Calculated properties

Calculations on Cl_i in Pt (Fm-3m) (P_Cl2 = 1 bar, solid solution only, compounds not considered) with r2SCAN+rVV10 on rescaled r2SCAN geometries (remark: not checked against measurements; run without spin, though r2SCAN would give the crystal moments; the small cell strains the interstitial, raising its energy) yield a base-10 logarithm of the solid solubility of chlorine at 100 °C in atoms per matrix atom of -76.3, a base-10 logarithm of the solid solubility of chlorine at 400 °C in atoms per matrix atom of -44.4 and a base-10 logarithm of the solid solubility of chlorine at 800 °C in atoms per matrix atom of -29.6.

Calculations on an O atom (neighbours Ga at 1.83 Å (which has 4 O), Zn at 2.05 Å (5 O), Zn at 2.20 Å (5 O), In at 2.27 Å (6 O); 3.55 Å from the defect) at an O vacancy (charge +2; the missing O was bonded to 1 In, 2 Ga and 1 Zn; nearest metals In at 2.4 Å, Ga at 2.5 Å, Zn at 2.5 Å, Ga at 2.7 Å and Ga at 3.3 Å) in amorphous InGaZnO4 of low density (5.53 g/cm³) (1 eV broadening, energy scale calibrated to ZnO's measured peak) with r2SCAN with a full core hole (remark: such values missed their lab check; a learned potential made the glass) yield an O K-edge absorption onset at a cross section of 0.25 Mb of 531.63 eV, an O K-edge XAS intensity-weighted average energy (IWAE, 528–548 eV) of 538.67 eV, an energy of the 1st of 3 peaks in the oxygen K-edge X-ray absorption spectrum of 533.7 eV, an O K-edge photoabsorption peak location (no. 2 of 3) of 536.6 eV and an O K-edge XAS peak energy E_peak (3rd of 3) of 541.2 eV.

Calculations on gaseous BH(NH2)⁻ (singlet, anion of: amidohydridoboron) with ωB97X-D3(BJ) (remark: more diffuse functions might bind the anion more; the ion is at best metastable) yield a Hirshfeld atomic charge of B of -0.61 e, a Hirshfeld charge of the monatomic H ligand on the B center of -0.16 e and a q_Hirshfeld(NH2 ligand) of -0.22 e.

Calculations on ZrO2 in the polar orthorhombic Pca2_1 structure with Gd replacing 6.25% and Ge replacing 3.12% of the cations, charge-balanced by vacancies on 1.56% of the O sites (σ = 0, single SQS configuration, Zr29Gd2GeO63) with r2SCAN+rVV10 yield a unit-cell volume per cation site of 34.28 Å³ and a mean displacement of the anions along the polar axis from the cubic fluorite positions of 0.243 Å.

Calculations on a pair of neutral Al and Ta atoms in vacuum (ΔE = E_pair − ΣE_atom, lowest electronic state identified) with scalar-relativistic ωB97M-V (remark: not checked against measurements; lacks spin-orbit coupling, which matters here) yield an energy relative to the separated atoms at R = 1.5 Å of 13.91 eV, an energy relative to the separated atoms at R = 1.6 Å of 9.153 eV, an energy relative to the separated atoms at R = 1.8 Å of 3.410 eV, an energy relative to the separated atoms at R = 2 Å of 0.770 eV, an energy relative to the separated atoms at R = 2.2 Å of -0.812 eV and an energy relative to the separated atoms at R = 2.4 Å of -1.589 eV.

Calculations on the reaction Ti(NH3)Cp2* → Ti(NH3)(Cp)* + (Cp)* on N/Ti-terminated TiN(100) with harmonic transition-state theory on rev-vdW-DF2 (remark: this method missed its lab check on barriers; DFT didn't follow the whole path) yield a log10(k_f/s⁻¹) at 200 °C of 9.0, a log10(k_f/s⁻¹) at 300 °C of 9.7, a log10(k_f/s⁻¹) at 400 °C of 10.3 and a log10 k_b (s⁻¹ per site, unit coverages) at 300 °C of 8.1.

Calculations on the conversion of HF and SiHF2(GeH3) to SiHF3 and GeH4 in an aqueous medium (1 molar in pure water, molecules treated as undissociated, explicit solvent omitted) with ωB97M-V/SMD//B3LYP-D4 (remark: checked against only a few measurements; the continuum hydrates HF too weakly) yield a free energy of reaction ΔG_r (T = 25 °C) of -138.0 kJ/mol and a change in electronic energy on reaction of -131.9 kJ/mol.

Calculations on an O atom (bonded to H and C, and to Co of the surface) of intact adsorbed iPrOH on pristine cobalt (0001) substrate (at a coverage of 1.19/nm²) with r2SCAN+rVV10 yield an interatomic distance between bonded O and H atoms of 0.97 Å, an interatomic distance between bonded O and C atoms of 1.46 Å, an interatomic distance of the O-Co bond (adsorbate to substrate) of 2.14 Å and a height above the topmost non-hydrogen atom of the adsorbate-free surface of 2.3 Å.

Calculations on AlB2 (P6/mmm) ((10-10) top surface, current along [-12-10], single crystal with fully diffuse surfaces) with r2SCAN + a Boltzmann size-effect model (remark: not checked against measurements; its bulk resistivity comes from a calculation that missed its lab check) yield a resistivity at 295 K for a film thickness of 5 nm of 16.3 μΩ-cm, a resistivity at 295 K for a film thickness of 10 nm of 10.5 μΩ-cm and a resistivity at 295 K for a film thickness of 20 nm of 7.34 μΩ-cm.

Calculations on an In atom (bonded to 6 O; 2.90 Å from the defect) at interstitial H (charge +1; as a hydroxyl; nearest metals Ga at 2.5 Å, In at 2.7 Å, Ga at 2.8 Å, Zn at 2.8 Å and In at 2.9 Å) in amorphous 2:2:1 indium-gallium-zinc oxide with LAK on r2SCAN geometries (remark: such values missed their lab check, which had only other elements; a learned potential made the glass) yield a QCC C_Q for In-115 of 92 MHz.

With rev-vdW-DF2, we obtain for surface decomposition of SiHI2* to SiHI* + I* on the Si termination of CoSi2(111) an I-Si separation at the saddle point for the dissociating bond of 2.77 Å, an abs(ν_imag) at the TS, rigid slab of 26 cm^-1, a q_Bader(ads) at the TS of -0.04 e and a zero-point energy correction to the forward activation energy of -0.01 eV.

With r2SCAN+rVV10, we obtain for perovskite-type KNbO3 ((001) thin film, -1% in-plane biaxial strain, Cm symmetry) (remark: not checked against measurements; functionals give different space groups) a Nb effective coordination number of 5.4, a largest niobium shift from the ideal position of 0.18 Å and a largest oxygen shift from the ideal position of 0.01 Å.

With r2SCAN meta-GGA, we obtain for the F_O–Mg_Ti complex in anatase TiO2 (I4_1/amd) (charge state -1) a mean Bader charge per atom for 3 Ti atoms lying 3.9 Å from the defect center of 2.32 e.

Calculations on the gas-phase reaction Zn(nPr)Cl → ZnCl + nPr with a collision-limit estimate on r2SCAN-D4//PBE0-D3(BJ) (remark: not checked against measurements) yield a log10 of an upper bound on the high-pressure rate constant in s⁻¹ at 200 °C of -11.4, a log10 of an upper bound on the high-pressure rate constant in s⁻¹ at 300 °C of -6.2 and a log10 of an upper bound on the high-pressure rate constant in s⁻¹ at 400 °C of -2.5.

Calculations on an O atom (in C2H5O2; bonded to H and C) of reacted acetic acid (turned into C2H5O2 (with H from the slab, on Si)) on Si0.5Ge0.5(100)-(2×1), with one H on each dimer atom (coverage 0.82 per nm²) with HSE06 ΔSCF on r2SCAN+rVV10 geometries (remark: not checked against measurements; one random arrangement of the alloy; other products may be lower) yield a BE(O 1s) − BE(O 1s of O bonded to H and C in gaseous AcOH) of -2.52 eV.

Calculations on the gas-phase dissociative ionization e⁻ + Ru(C6H6)(chd) → Ru(C6H6)⁺ + chd + 2 e⁻ (chd: 1,3-cyclohexadiene) with B2GP-PLYP-D3(BJ)//ωB97X-D3(BJ) (remark: not checked against measurements) yield a thermochemical threshold E_th(0 K) of 10.39 eV.